Simulation summary

r²SCAN run on V3FeRu4 (space group R-3m) finished: magnetisation = 0.32 T, spin polarisation at Fermi level = -86 %
r²SCAN run on cubic AlZnPtRu (space group No. 216) finished: electrons per atom (filled shells, Ru 4d) = 7.8, band centre from the Fermi level (filled shells, Ru 4d) = -1.96 eV, electrons per atom (filled shells, Pt 5d) = 9.1, band centre from the Fermi level (filled shells, Pt 5d) = -3.96 eV, electrons per atom (filled shells, Zn 3d) = 10, band centre from the Fermi level (filled shells, Zn 3d) = -7.22 eV
r2SCAN+rVV10 run on trigonal YGdCs2S4 (space group No. 164) finished: energy above hull = 0.0 meV/atom, cohesive energy = 4.97 eV/atom, density = 4.60 g/cm³
r²SCAN run on Sc4CuAl12 (space group Im-3m) finished: permittivity at 633 nm (ε1) = -1.2, permittivity at 633 nm (ε2) = 31
HSE06 run on Ca2CrRuO6 (space group C2/m) finished: theoretical least direct gap = 1.87 eV
r²SCAN run on hexagonal V2GeN (space group No. 194) finished: net magnetic moment = 0.00 μB/atom
HSE06 run on rhombohedral Fr3B12H12Cl (space group No. 166) finished: theoretical band gap = 6.01 eV
r2SCAN+rVV10 run on monoclinic C12H13ClN2O4 (space group No. 4) finished: mean electron effective mass = 5.80 m_e